Simulation summary

Crystal; Case; Theory; Remark; Activation barrier (from the adsorbed state) [eV]; Transition-state energy (relative to the separated reactants, after an earlier step) [eV]; Transition-state energy of an earlier step on adsorption (relative to the separated reactants) [eV]
a-HfO₂ with a surface OH coverage of 6.7 per nm²; reaction O-H* + SiCl4 → O-SiCl3* + HCl, supercell area of 1.19 nm²; rev-vdW-DF2//r2SCAN+rVV10; "r2SCAN+rVV10 missed its lab check on barriers; a lower path may exist; an adduct forms first, over the path's highest saddle; one patch of a glass that a learned potential made; the saddle may be that of another motion"; 0.67; -0.49; 0.04